Computed values

According to r²SCAN + SOC, mobile holes (h⁺) in Pd$_{3}$Ga$_{7}$ (space group Im-3m) (remark: The undoped crystal's own electrons and holes change the coefficient by 10 μV/K or more up to 10²¹ per cm³ at 300 K, up to 10²¹ at 600 K and up to 10²¹ at 900 K, and the second set's often at heavier doping and lower temperature too. Those values hang on the overlap, and on giving electrons and holes the same relaxation time. HSE06 gives these bands no gap) has a S at carrier concentration 1e+18 cm⁻³ and T = 600 K of 3 uV/K, a S at carrier concentration 1e+19 cm⁻³ and T = 600 K of 3 uV/K, a S at carrier concentration 1e+20 cm⁻³ and T = 600 K of 3 uV/K and a S at carrier concentration 1e+21 cm⁻³ and T = 600 K of 1 uV/K. According to r²SCAN + SOC, mobile holes (h⁺) in SrGa$_{2}$SiO$_{6}$ (space group C2/c) has a S at carrier concentration 1e+18 cm⁻³ and T = 600 K of 715 uV/K, a S at carrier concentration 1e+19 cm⁻³ and T = 600 K of 517 uV/K, a S at carrier concentration 1e+20 cm⁻³ and T = 600 K of 321 uV/K and a S at carrier concentration 1e+21 cm⁻³ and T = 600 K of 140 uV/K. At the HSE06 level, CB electrons in Pr$_{2}$Ti$_{2}$O$_{5}$S$_{2}$ (space group I4/mmm) shows a S at carrier concentration 1e+18 cm⁻³ and T = 600 K of -628 uV/K, a S at carrier concentration 1e+19 cm⁻³ and T = 600 K of -430 uV/K, a S at carrier concentration 1e+20 cm⁻³ and T = 600 K of -233 uV/K and a S at carrier concentration 1e+21 cm⁻³ and T = 600 K of -58 uV/K. According to r²SCAN + SOC, mobile holes (h⁺) in ordered Mg$_{0.25}$Hg$_{0.25}$Cd$_{0.5}$Se (space group I-42m) (remark: The undoped crystal's own electrons and holes change the coefficient by 10 μV/K or more up to 10¹⁸ per cm³ at 900 K, and the second set's often at heavier doping and lower temperature too. Those values hang on the gap, and on giving electrons and holes the same relaxation time. r2SCAN usually makes a gap too narrow. HSE06 gives these bands a gap of 1.50 eV) has a S at carrier concentration 1e+18 cm⁻³ and T = 600 K of 633 uV/K, a S at carrier concentration 1e+19 cm⁻³ and T = 600 K of 435 uV/K, a S at carrier concentration 1e+20 cm⁻³ and T = 600 K of 246 uV/K and a S at carrier concentration 1e+21 cm⁻³ and T = 600 K of 105 uV/K. According to r²SCAN + SOC, mobile holes (h⁺) in Na$_{3}$TlO$_{2}$ (space group Pnma) has a S at carrier concentration 1e+18 cm⁻³ and T = 600 K of 744 uV/K, a S at carrier concentration 1e+19 cm⁻³ and T = 600 K of 546 uV/K, a S at carrier concentration 1e+20 cm⁻³ and T = 600 K of 347 uV/K and a S at carrier concentration 1e+21 cm⁻³ and T = 600 K of 149 uV/K. At the r²SCAN + SOC level, CB electrons in monoclinic LiYO$_{2}$ (space group P2$_{1}$/c) shows a S at carrier concentration 1e+18 cm⁻³ and T = 600 K of -495 uV/K, a S at carrier concentration 1e+19 cm⁻³ and T = 600 K of -299 uV/K and a S at carrier concentration 1e+20 cm⁻³ and T = 600 K of -125 uV/K. At the HSE06 + SOC level, mobile holes (h⁺) in tetragonal lanthanum oxychloride (space group P4/nmm) shows a S at carrier concentration 1e+18 cm⁻³ and T = 600 K of 800 uV/K, a S at carrier concentration 1e+19 cm⁻³ and T = 600 K of 601 uV/K, a S at carrier concentration 1e+20 cm⁻³ and T = 600 K of 405 uV/K and a S at carrier concentration 1e+21 cm⁻³ and T = 600 K of 218 uV/K. According to r²SCAN + SOC, mobile holes (h⁺) in sodium tellurite (space group P2$_{1}$/c) has a S at carrier concentration 1e+18 cm⁻³ and T = 600 K of 650 uV/K, a S at carrier concentration 1e+19 cm⁻³ and T = 600 K of 452 uV/K, a S at carrier concentration 1e+20 cm⁻³ and T = 600 K of 258 uV/K and a S at carrier concentration 1e+21 cm⁻³ and T = 600 K of 91 uV/K. According to r²SCAN + SOC, CB electrons in cesium diuranate (space group C2/m) (remark: The undoped crystal's own electrons and holes change the coefficient by 10 μV/K or more up to 10¹⁸ per cm³ at 900 K, and the second set's often at heavier doping and lower temperature too. Those values hang on the gap, and on giving electrons and holes the same relaxation time. r2SCAN usually makes a gap too narrow. HSE06 gives these bands a gap of 2.96 eV) has a S at carrier concentration 1e+18 cm⁻³ and T = 600 K of -703 uV/K, a S at carrier concentration 1e+19 cm⁻³ and T = 600 K of -504 uV/K, a S at carrier concentration 1e+20 cm⁻³ and T = 600 K of -306 uV/K and a S at carrier concentration 1e+21 cm⁻³ and T = 600 K of -108 uV/K. At the HSE06 + SOC level, mobile holes (h⁺) in stannite-type copper zinc germanium sulfide shows a S at carrier concentration 1e+18 cm⁻³ and T = 600 K of 652 uV/K, a S at carrier concentration 1e+19 cm⁻³ and T = 600 K of 454 uV/K, a S at carrier concentration 1e+20 cm⁻³ and T = 600 K of 265 uV/K and a S at carrier concentration 1e+21 cm⁻³ and T = 600 K of 119 uV/K. According to HSE06 + SOC, mobile holes (h⁺) in alpha-BaZn$_{2}$As$_{2}$ has a S at carrier concentration 1e+18 cm⁻³ and T = 600 K of 488 uV/K, a S at carrier concentration 1e+19 cm⁻³ and T = 600 K of 298 uV/K, a S at carrier concentration 1e+20 cm⁻³ and T = 600 K of 149 uV/K and a S at carrier concentration 1e+21 cm⁻³ and T = 600 K of 52 uV/K. According to r²SCAN + SOC, CB electrons in Cs$_{2}$LiAsO$_{4}$ (space group Cmc2$_{1}$) has a S at carrier concentration 1e+18 cm⁻³ and T = 600 K of -479 uV/K, a S at carrier concentration 1e+19 cm⁻³ and T = 600 K of -284 uV/K and a S at carrier concentration 1e+20 cm⁻³ and T = 600 K of -114 uV/K. At the r²SCAN + SOC level, CB electrons in La$_{3}$CuSiS$_{7}$ (space group P6$_{3}$) shows a S at carrier concentration 1e+18 cm⁻³ and T = 600 K of -617 uV/K, a S at carrier concentration 1e+19 cm⁻³ and T = 600 K of -418 uV/K, a S at carrier concentration 1e+20 cm⁻³ and T = 600 K of -222 uV/K and a S at carrier concentration 1e+21 cm⁻³ and T = 600 K of -37 uV/K. According to r²SCAN + SOC, mobile holes (h⁺) in CuGeSiP$_{3}$ (space group Cm) (remark: The undoped crystal's own electrons and holes change the coefficient by 10 μV/K or more up to 10²⁰ per cm³ at 300 K, up to 10²⁰ at 600 K and up to 10²⁰ at 900 K, and the second set's often at heavier doping and lower temperature too. Those values, of which some even have their sign reversed, hang on the overlap, and on giving electrons and holes the same relaxation time. r2SCAN can close a real gap. HSE06 gives these bands a gap of 0.37 eV) has a S at carrier concentration 1e+18 cm⁻³ and T = 600 K of -26 uV/K, a S at carrier concentration 1e+19 cm⁻³ and T = 600 K of -19 uV/K, a S at carrier concentration 1e+20 cm⁻³ and T = 600 K of 42 uV/K and a S at carrier concentration 1e+21 cm⁻³ and T = 600 K of 37 uV/K. According to r²SCAN + SOC, mobile holes (h⁺) in RbAu(SeO$_{4}$)$_{2}$ (space group C2/m) (remark: The holes are so heavy that they may hop rather than move in bands, which the calculation assumes) has a S at carrier concentration 1e+18 cm⁻³ and T = 600 K of 791 uV/K, a S at carrier concentration 1e+19 cm⁻³ and T = 600 K of 592 uV/K, a S at carrier concentration 1e+20 cm⁻³ and T = 600 K of 393 uV/K and a S at carrier concentration 1e+21 cm⁻³ and T = 600 K of 188 uV/K. According to r²SCAN + SOC, CB electrons in strontium bromide (space group Pnma) has a S at carrier concentration 1e+18 cm⁻³ and T = 600 K of -459 uV/K, a S at carrier concentration 1e+19 cm⁻³ and T = 600 K of -268 uV/K, a S at carrier concentration 1e+20 cm⁻³ and T = 600 K of -132 uV/K and a S at carrier concentration 1e+21 cm⁻³ and T = 600 K of -102 uV/K. At the r²SCAN + SOC level, CB electrons in Ba$_{3}$SrNb$_{2}$O$_{9}$ (space group P-3m1) shows a S at carrier concentration 1e+18 cm⁻³ and T = 600 K of -746 uV/K, a S at carrier concentration 1e+19 cm⁻³ and T = 600 K of -548 uV/K, a S at carrier concentration 1e+20 cm⁻³ and T = 600 K of -350 uV/K and a S at carrier concentration 1e+21 cm⁻³ and T = 600 K of -156 uV/K. According to HSE06 + SOC, mobile holes (h⁺) in BaLaCuSe$_{3}$ (space group Cmcm) has a S at carrier concentration 1e+18 cm⁻³ and T = 600 K of 619 uV/K, a S at carrier concentration 1e+19 cm⁻³ and T = 600 K of 421 uV/K, a S at carrier concentration 1e+20 cm⁻³ and T = 600 K of 230 uV/K and a S at carrier concentration 1e+21 cm⁻³ and T = 600 K of 80 uV/K. At the r²SCAN + SOC level, CB electrons in C$_{14}$H$_{12}$CdN$_{8}$S$_{2}$ (space group P-1) (remark: The electrons are so heavy that they may hop rather than move in bands, which the calculation assumes) shows a S at carrier concentration 1e+18 cm⁻³ and T = 600 K of -741 uV/K, a S at carrier concentration 1e+19 cm⁻³ and T = 600 K of -542 uV/K, a S at carrier concentration 1e+20 cm⁻³ and T = 600 K of -343 uV/K and a S at carrier concentration 1e+21 cm⁻³ and T = 600 K of -135 uV/K. According to HSE06 + SOC, CB electrons in SrCa$_{2}$F$_{6}$ (space group I4/mmm) has a S at carrier concentration 1e+18 cm⁻³ and T = 600 K of -512 uV/K, a S at carrier concentration 1e+19 cm⁻³ and T = 600 K of -316 uV/K and a S at carrier concentration 1e+20 cm⁻³ and T = 600 K of -138 uV/K. According to HSE06 + SOC, CB electrons in BaCdS$_{2}$ (space group Pnma) has a S at carrier concentration 1e+18 cm⁻³ and T = 600 K of -441 uV/K, a S at carrier concentration 1e+19 cm⁻³ and T = 600 K of -248 uV/K and a S at carrier concentration 1e+20 cm⁻³ and T = 600 K of -96 uV/K. According to r²SCAN + SOC, CB electrons in cadmium telluride (space group P6$_{4}$22) (remark: The undoped crystal's own electrons and holes change the coefficient by 10 μV/K or more up to 10¹⁸ per cm³ at 900 K, and the second set's often at heavier doping and lower temperature too. Those values hang on the gap, and on giving electrons and holes the same relaxation time. r2SCAN usually makes a gap too narrow. HSE06 gives these bands a gap of 0.81 eV) has a S at carrier concentration 1e+18 cm⁻³ and T = 600 K of -253 uV/K and a S at carrier concentration 1e+19 cm⁻³ and T = 600 K of -100 uV/K. According to r²SCAN + SOC, mobile holes (h⁺) in Sr$_{5}$Sb$_{3}$F (space group I4/mcm) (remark: The undoped crystal's own electrons and holes change the coefficient by 10 μV/K or more up to 10¹⁸ per cm³ at 900 K, and the second set's often at heavier doping and lower temperature too. Those values hang on the gap, and on giving electrons and holes the same relaxation time. r2SCAN usually makes a gap too narrow. HSE06 gives these bands a gap of 0.99 eV) has a S at carrier concentration 1e+18 cm⁻³ and T = 600 K of 486 uV/K, a S at carrier concentration 1e+19 cm⁻³ and T = 600 K of 293 uV/K, a S at carrier concentration 1e+20 cm⁻³ and T = 600 K of 136 uV/K and a S at carrier concentration 1e+21 cm⁻³ and T = 600 K of 49 uV/K. According to HSE06 + SOC, mobile holes (h⁺) in BaAu$_{2}$(SO$_{4}$)$_{4}$ (space group C2/m) (remark: The holes are so heavy that they may hop rather than move in bands, which the calculation assumes) has a S at carrier concentration 1e+18 cm⁻³ and T = 600 K of 784 uV/K, a S at carrier concentration 1e+19 cm⁻³ and T = 600 K of 586 uV/K, a S at carrier concentration 1e+20 cm⁻³ and T = 600 K of 386 uV/K and a S at carrier concentration 1e+21 cm⁻³ and T = 600 K of 180 uV/K. At the r²SCAN + SOC level, CB electrons in Te$_{2}$Se (space group R3m) (remark: The undoped crystal's own electrons and holes change the coefficient by 10 μV/K or more up to 10¹⁹ per cm³ at 600 K and up to 10²⁰ at 900 K, and the second set's often at heavier doping and lower temperature too. Those values hang on the gap, and on giving electrons and holes the same relaxation time. r2SCAN usually makes a gap too narrow. HSE06 gives these bands a gap of 0.41 eV) shows a S at carrier concentration 1e+18 cm⁻³ and T = 600 K of -109 uV/K, a S at carrier concentration 1e+19 cm⁻³ and T = 600 K of -269 uV/K, a S at carrier concentration 1e+20 cm⁻³ and T = 600 K of -173 uV/K and a S at carrier concentration 1e+21 cm⁻³ and T = 600 K of -51 uV/K. At the HSE06 + SOC level, CB electrons in LaZr$_{3}$F$_{15}$ (space group R3m) (remark: The electrons are so heavy that they may hop rather than move in bands, which the calculation assumes) shows a S at carrier concentration 1e+18 cm⁻³ and T = 600 K of -831 uV/K, a S at carrier concentration 1e+19 cm⁻³ and T = 600 K of -632 uV/K, a S at carrier concentration 1e+20 cm⁻³ and T = 600 K of -434 uV/K and a S at carrier concentration 1e+21 cm⁻³ and T = 600 K of -234 uV/K. At the HSE06 + SOC level, electrons in WGe2 (space group Pnma) shows a S at carrier concentration 1e+18 cm⁻³ and T = 600 K of 8 uV/K, a S at carrier concentration 1e+19 cm⁻³ and T = 600 K of 7 uV/K, a S at carrier concentration 1e+20 cm⁻³ and T = 600 K of 2 uV/K and a S at carrier concentration 1e+21 cm⁻³ and T = 600 K of -40 uV/K. According to HSE06 + SOC, mobile holes (h⁺) in La$_{3}$Au$_{3}$Bi$_{4}$ (space group I-43d) has a S at carrier concentration 1e+18 cm⁻³ and T = 600 K of -166 uV/K, a S at carrier concentration 1e+19 cm⁻³ and T = 600 K of 416 uV/K, a S at carrier concentration 1e+20 cm⁻³ and T = 600 K of 291 uV/K and a S at carrier concentration 1e+21 cm⁻³ and T = 600 K of 104 uV/K. At the r²SCAN + SOC level, CB electrons in cobalt phosphosulfide (space group Pbca) (remark: The undoped crystal's own electrons and holes change the coefficient by 10 μV/K or more up to 10¹⁸ per cm³ at 900 K, and the second set's often at heavier doping and lower temperature too. Those values hang on the gap, and on giving electrons and holes the same relaxation time. r2SCAN usually makes a gap too narrow. HSE06 gives these bands a gap of 1.88 eV) shows a S at carrier concentration 1e+18 cm⁻³ and T = 600 K of -746 uV/K, a S at carrier concentration 1e+19 cm⁻³ and T = 600 K of -548 uV/K, a S at carrier concentration 1e+20 cm⁻³ and T = 600 K of -354 uV/K and a S at carrier concentration 1e+21 cm⁻³ and T = 600 K of -183 uV/K. According to HSE06 + SOC, electrons in Ta2PdSe2S4 (space group C2/m) has a S at carrier concentration 1e+18 cm⁻³ and T = 600 K of -13 uV/K, a S at carrier concentration 1e+19 cm⁻³ and T = 600 K of -14 uV/K, a S at carrier concentration 1e+20 cm⁻³ and T = 600 K of -23 uV/K and a S at carrier concentration 1e+21 cm⁻³ and T = 600 K of -38 uV/K. At the HSE06 + SOC level, electrons in In5S5Br (space group Pmn21) shows a S at carrier concentration 1e+18 cm⁻³ and T = 600 K of -596 uV/K, a S at carrier concentration 1e+19 cm⁻³ and T = 600 K of -398 uV/K, a S at carrier concentration 1e+20 cm⁻³ and T = 600 K of -204 uV/K and a S at carrier concentration 1e+21 cm⁻³ and T = 600 K of -46 uV/K. According to HSE06 + SOC, holes in CuVO4 (space group Imma) has a S at carrier concentration 1e+18 cm⁻³ and T = 600 K of 707 uV/K, a S at carrier concentration 1e+19 cm⁻³ and T = 600 K of 509 uV/K, a S at carrier concentration 1e+20 cm⁻³ and T = 600 K of 314 uV/K and a S at carrier concentration 1e+21 cm⁻³ and T = 600 K of 143 uV/K.